Computed values

We ran r²SCAN+rVV10 on fcc Pt and found that its shear modulus of elasticity is 55 GPa and its tensile modulus is 155 GPa. As measured, it has a shear modulus of 61 GPa (polycrystal, 291 K, pure, cast) and a Young's modulus of 171 GPa (face-centered cubic).
When Ce6 O12 Pa1 (R-3) is calculated with r²SCAN, the shear modulus of elasticity is 59 GPa and the tensile modulus is 154 GPa.
When Mg8 O16 V5 (Cm) is calculated with r²SCAN+U, the shear modulus of elasticity is 97 GPa and the tensile modulus is 236 GPa.
We ran r²SCAN on La3Te (Pnma) and found that its shear modulus of elasticity is 15 GPa and its tensile modulus is 39 GPa.
We ran r²SCAN on Ni7Ge (Fm-3m) and found that its shear modulus of elasticity is 95 GPa and its tensile modulus is 247 GPa.
When Y2Tc3Os (P63/mmc) is calculated with r²SCAN, the shear modulus of elasticity is 31 GPa and the tensile modulus is 89 GPa.
When Ag3 Mg3 Sc2 (P4/mmm) is calculated with r²SCAN, the shear modulus of elasticity is 31 GPa and the tensile modulus is 80 GPa.
When Fe2Co2Al (R-3m) is calculated with r²SCAN, the shear modulus of elasticity is 106 GPa and the tensile modulus is 265 GPa.
When Bi1 Ca1 Mg1 (P4/nmm) is calculated with r²SCAN+rVV10, the shear modulus of elasticity is 18 GPa and the tensile modulus is 47 GPa.
We ran r²SCAN on SrSmAl3O7 (Cmm2) and found that its shear modulus of elasticity is 60 GPa and its tensile modulus is 155 GPa.
When Pr1 S3 Sm1 (R-3) is calculated with r²SCAN+rVV10, the shear modulus of elasticity is 21 GPa and the tensile modulus is 58 GPa.
When SrCa3Si2 (P21/m) is calculated with r²SCAN, the shear modulus of elasticity is 25 GPa and the tensile modulus is 61 GPa.